Task: estimate the DFT-r2SCAN result for V₃Rh₄Pt [Pmma].
Answer: V-3d N(E_F) per eV per V atom 0.64, Rh-4d N(E_F) per eV per Rh atom 0.47 and Pt-5d N(E_F) per eV per Pt atom 0.42

Task: estimate the DFT-r2SCAN result for La₃AuZn₃ [Imm2].
Answer: La-5d N(E_F) per eV per La atom 1.34, La-4f N(E_F) per eV per La atom 0.16, Au-5d N(E_F) per eV per Au atom 0.067 and Zn-3d N(E_F) per eV per Zn atom 0.011

Task: estimate the DFT-r2SCAN result for ordered Hf₂.₅Zr₀.₅Zn₂ [P4/mmm].
Answer: Hf-5d N(E_F) per eV per Hf atom 0.60, Zr-4d N(E_F) per eV per Zr atom 0.69 and Zn-3d N(E_F) per eV per Zn atom 0.010

Task: estimate the DFT-r2SCAN result for Mn₂FeGe [F4̄3m].
Answer: Mn-3d N(E_F) per eV per Mn atom 0.53, Fe-3d N(E_F) per eV per Fe atom 0.83, Ge-4s N(E_F) per eV per Ge atom 0.028 and Ge-4p N(E_F) per eV per Ge atom 0.24

Q: What does DFT-r2SCAN give for Sc₃In [Pmmn]?
A: The Sc-3d N(E_F) per eV per Sc atom is 0.73, the In-5s N(E_F) per eV per In atom is 0.010 and the In-5p N(E_F) per eV per In atom is 0.17.

Task: estimate the DFT-r2SCAN result for CuMnSnSe4 [Imma].
Answer: Cu-3d N(E_F) per eV per Cu atom 0.20, Mn-3d N(E_F) per eV per Mn atom 0.38, Sn-5s N(E_F) per eV per Sn atom 0.069, Sn-5p N(E_F) per eV per Sn atom 0.026 and Se-4p N(E_F) per eV per Se atom 0.31

Task: estimate the r2SCAN+U result for YAg3Ni4O12 [Im-3].
Answer: Ag-4d N(E_F) per eV per Ag atom 0.046, Y-4d N(E_F) per eV per Y atom 0.013, Ni-3d N(E_F) per eV per Ni atom 0.20 and O-2p N(E_F) per eV per O atom 0.16

Q: What does DFT-r2SCAN give for Cu₂Au₄Ga [I4/mmm]?
A: The Cu-3d N(E_F) per eV per Cu atom is 0.14, the Au-5d N(E_F) per eV per Au atom is 0.097, the Ga-4s N(E_F) per eV per Ga atom is 0.078 and the Ga-4p N(E_F) per eV per Ga atom is 0.53.

Task: estimate the DFT-r2SCAN result for La12Rh6In [Im-3].
Answer: La-5d N(E_F) per eV per La atom 0.90, La-4f N(E_F) per eV per La atom 0.083, Rh-4d N(E_F) per eV per Rh atom 0.33, In-5s N(E_F) per eV per In atom 0.006 and In-5p N(E_F) per eV per In atom 1.14

Task: estimate the DFT-r2SCAN result for LaCuZn [P-6m2].
Answer: La-5d N(E_F) per eV per La atom 1.33, La-4f N(E_F) per eV per La atom 0.16, Cu-3d N(E_F) per eV per Cu atom 0.080 and Zn-3d N(E_F) per eV per Zn atom 0.010

Q: What does DFT-r2SCAN give for WGaAl₄ [P6₃22]?
A: The W-5d N(E_F) per eV per W atom is 0.37, the Ga-4s N(E_F) per eV per Ga atom is 0.018, the Ga-4p N(E_F) per eV per Ga atom is 0.090 and the Al-3p N(E_F) per eV per Al atom is 0.054.

Task: estimate the DFT-r2SCAN result for BaCaNi₃Ge₂ [Pmma].
Answer: Ba-5d N(E_F) per eV per Ba atom 0.34, Ca-3d N(E_F) per eV per Ca atom 0.21, Ni-3d N(E_F) per eV per Ni atom 0.65, Ge-4s N(E_F) per eV per Ge atom 0.019 and Ge-4p N(E_F) per eV per Ge atom 0.44

Task: estimate the DFT-r2SCAN result for La₃ZrIn₁₂ [P4/mmm].
Answer: La-5d N(E_F) per eV per La atom 0.51, La-4f N(E_F) per eV per La atom 0.12, Zr-4d N(E_F) per eV per Zr atom 0.85, In-5s N(E_F) per eV per In atom 0.089 and In-5p N(E_F) per eV per In atom 0.25

Q: What does DFT-r2SCAN give for V₂IrC [R3m]?
A: The V-3d N(E_F) per eV per V atom is 0.56, the Ir-5d N(E_F) per eV per Ir atom is 0.40 and the C-2p N(E_F) per eV per C atom is 0.050.

Task: estimate the DFT-r2SCAN result for Nb5Ru6Sb [Immm].
Answer: Nb-4d N(E_F) per eV per Nb atom 0.69, Ru-4d N(E_F) per eV per Ru atom 0.57, Sb-5s N(E_F) per eV per Sb atom 0.055 and Sb-5p N(E_F) per eV per Sb atom 0.27

Q: What does DFT-r2SCAN give for Y₄PdGa₁₂ [Im3̄m]?
A: The Y-4d N(E_F) per eV per Y atom is 0.23, the Pd-4d N(E_F) per eV per Pd atom is 0.080, the Ga-4s N(E_F) per eV per Ga atom is 0.052 and the Ga-4p N(E_F) per eV per Ga atom is 0.12.

Q: What does DFT-r2SCAN give for HfZrTiNi₃PdAs₄ [Pm]?
A: The As-4p N(E_F) per eV per As atom is 0.060.

Task: estimate the r2SCAN+rVV10 result for Mn₂TaSe₆ [C2/m].
Answer: Mn-3d N(E_F) per eV per Mn atom 0.32, Ta-5d N(E_F) per eV per Ta atom 0.57 and Se-4p N(E_F) per eV per Se atom 0.26

Task: estimate the DFT-r2SCAN result for Ca₈Rh₂Sn [C2/m].
Answer: Ca-3d N(E_F) per eV per Ca atom 0.42, Rh-4d N(E_F) per eV per Rh atom 0.21, Sn-5s N(E_F) per eV per Sn atom 0.017 and Sn-5p N(E_F) per eV per Sn atom 0.50

Q: What does DFT-r2SCAN give for Ta2NbRu3 [Pmma]?
A: The Ta-5d N(E_F) per eV per Ta atom is 0.67, the Nb-4d N(E_F) per eV per Nb atom is 0.38 and the Ru-4d N(E_F) per eV per Ru atom is 0.33.

Q: What does r2SCAN+U give for Ni₂(SO₄)₃ [C2/c]?
A: The Ni-3d N(E_F) per eV per Ni atom is 0.18, the S-3p N(E_F) per eV per S atom is 0.003 and the O-2p N(E_F) per eV per O atom is 0.35.

Q: What does DFT-r2SCAN give for Ca₄MgIn [C2/m]?
A: The Ca-3d N(E_F) per eV per Ca atom is 0.61, the In-5s N(E_F) per eV per In atom is 0.033 and the In-5p N(E_F) per eV per In atom is 0.56.

Q: What does DFT-r2SCAN give for Zr5Ti [P-62m]?
A: The Zr-4d N(E_F) per eV per Zr atom is 0.52 and the Ti-3d N(E_F) per eV per Ti atom is 0.68.

Q: What does r2SCAN+rVV10 give for Y₅As₄Te [Immm]?
A: The Y-4d N(E_F) per eV per Y atom is 0.31, the As-4s N(E_F) per eV per As atom is 0.001, the As-4p N(E_F) per eV per As atom is 0.054, the Te-5s N(E_F) per eV per Te atom is 0.001 and the Te-5p N(E_F) per eV per Te atom is 0.041.

Q: What does DFT-r2SCAN give for Nb₃Ir₂In₃ [P6̄2m]?
A: The Nb-4d N(E_F) per eV per Nb atom is 0.89, the Ir-5d N(E_F) per eV per Ir atom is 0.35, the In-5s N(E_F) per eV per In atom is 0.037 and the In-5p N(E_F) per eV per In atom is 0.20.

Q: What does DFT-r2SCAN give for Mg₃Pd₂Ga₂ [R3̄m]?
A: The Pd-4d N(E_F) per eV per Pd atom is 0.12, the Ga-4s N(E_F) per eV per Ga atom is 0.061 and the Ga-4p N(E_F) per eV per Ga atom is 0.47.

Task: estimate the DFT-r2SCAN result for VRu2Zn [Fm-3m].
Answer: V-3d N(E_F) per eV per V atom 0.46, Ru-4d N(E_F) per eV per Ru atom 1.20 and Zn-3d N(E_F) per eV per Zn atom 0.047

Q: What does DFT-r2SCAN give for ScRhGa₂ [Cmcm]?
A: The Sc-3d N(E_F) per eV per Sc atom is 0.85, the Rh-4d N(E_F) per eV per Rh atom is 0.49, the Ga-4s N(E_F) per eV per Ga atom is 0.037 and the Ga-4p N(E_F) per eV per Ga atom is 0.38.

Q: What does DFT-r2SCAN give for Y₄PtIn [F4̄3m]?
A: The Y-4d N(E_F) per eV per Y atom is 0.93, the Pt-5d N(E_F) per eV per Pt atom is 0.13, the In-5s N(E_F) per eV per In atom is 0.022 and the In-5p N(E_F) per eV per In atom is 0.43.

Q: What does DFT-r2SCAN give for Ca7Pd3 [P63mc]?
A: The Ca-3d N(E_F) per eV per Ca atom is 0.48 and the Pd-4d N(E_F) per eV per Pd atom is 0.071.

Q: What does DFT-r2SCAN give for Y2RuAl3 [R-3m]?
A: The Y-4d N(E_F) per eV per Y atom is 0.71, the Ru-4d N(E_F) per eV per Ru atom is 1.15 and the Al-3p N(E_F) per eV per Al atom is 0.31.

Task: estimate the DFT-r2SCAN result for HfTiFe [Imma].
Answer: Hf-5d N(E_F) per eV per Hf atom 0.45, Ti-3d N(E_F) per eV per Ti atom 0.51 and Fe-3d N(E_F) per eV per Fe atom 0.23